When LiNaH2Se2 (P1) is calculated with AFQMC, the cohesive energy is 2.851 eV atom⁻¹.

When NaLiCl2 (sodium lithium chloride) (Amm2) is calculated with AFQMC, the cohesive energy is 3.394 eV atom⁻¹.

When BeS (R-3m) is calculated with AFQMC, the cohesive energy is 4.433 eV atom⁻¹. Measurements on BeS (F-43m) find a cohesive energy of 824 kJ/mol, or 4.27 eV per atom (heats of formation).

When Ba2SeS5 (C2) is calculated with AFQMC, the cohesive energy is 3.931 eV atom⁻¹.

When Al4P2AsSb (I-4) is calculated with AFQMC, the cohesive energy is 3.960 eV atom⁻¹.

We ran AFQMC on Rb2MgH4 (rubidium magnesium hydride) (I4/mmm) and found that its cohesive energy is 2.129 eV atom⁻¹.

We ran AFQMC on Be2SeS (Cmmm) and found that its cohesive energy is 4.264 eV atom⁻¹.

We ran AFQMC on Al3InP3As (Pmm2) and found that its cohesive energy is 3.984 eV atom⁻¹.

We ran AFQMC on carborundum (SiC) (P4_2/mnm) and found that its cohesive energy is 6.383 eV atom⁻¹. In experiments on SiC (phase not stated), the cohesive energy is 6.34 eV per atom.

When AlInPAs (P-4m2) is calculated with AFQMC, the cohesive energy is 3.668 eV atom⁻¹.

When Si2Se2SO (C2) is calculated with AFQMC, the cohesive energy is 4.525 eV atom⁻¹.

We ran AFQMC on BaMgSe2 (barium magnesium selenide) (Cm) and found that its cohesive energy is 3.967 eV atom⁻¹.

We ran AFQMC on CaSe (P63/mmc) and found that its cohesive energy is 4.323 eV atom⁻¹. In the lab, CaSe (Fm-3m) shows a cohesive energy of 191 kcal/mol, or 4.14 eV per atom (298 K).

When BaSrI2Cl2 (R3m) is calculated with AFQMC, the cohesive energy is 3.884 eV atom⁻¹.

When KSnH (P21/m) is calculated with AFQMC, the cohesive energy is 2.447 eV atom⁻¹.

We ran AFQMC on cadmium carbodiimide (CdCN2) (R-3m) and found that its cohesive energy is 4.520 eV atom⁻¹.

When CdMgSTe (P3m1) is calculated with AFQMC, the cohesive energy is 2.953 eV atom⁻¹.

We ran AFQMC on AsS2 (C2/m) and found that its cohesive energy is 3.070 eV atom⁻¹.

We ran AFQMC on RbCsH2S2 (Pm) and found that its cohesive energy is 2.990 eV atom⁻¹.

We ran AFQMC on Be2CuGaSe4 (I-42m) and found that its cohesive energy is 3.791 eV atom⁻¹.

We ran AFQMC on AuI (P-3m1) and found that its cohesive energy is 2.406 eV atom⁻¹. As measured, AuI (P42/ncm) has a cohesive energy of 501 kJ/mol (heats of formation).

When AlRbSbH (P3m1) is calculated with AFQMC, the cohesive energy is 2.848 eV atom⁻¹.

We ran AFQMC on Mg2CdO3 (magnesium cadmium oxide) (C2/c) and found that its cohesive energy is 4.451 eV atom⁻¹.

We ran AFQMC on LiAlS2 (R-3m) and found that its cohesive energy is 4.075 eV atom⁻¹.

When BeAl2SiP4 (I-42m) is calculated with AFQMC, the cohesive energy is 4.267 eV atom⁻¹.

We ran AFQMC on MgCdO2 (R-3m) and found that its cohesive energy is 4.141 eV atom⁻¹.

We ran AFQMC on Na2GaAlO4 (sodium gallium aluminum oxide) (I-4) and found that its cohesive energy is 4.942 eV atom⁻¹.

When BaS3 (P-421m) is calculated with AFQMC, the cohesive energy is 4.044 eV atom⁻¹.

When Mg2ZnO3 (magnesium zinc oxide) (C2/c) is calculated with AFQMC, the cohesive energy is 4.688 eV atom⁻¹.

We ran AFQMC on Pb2SeTe (R-3m) and found that its cohesive energy is 3.454 eV atom⁻¹.

We ran AFQMC on BeHF (I212121) and found that its cohesive energy is 4.007 eV atom⁻¹.

We ran AFQMC on KLiF2 (potassium lithium fluoride) (C2/m) and found that its cohesive energy is 4.021 eV atom⁻¹.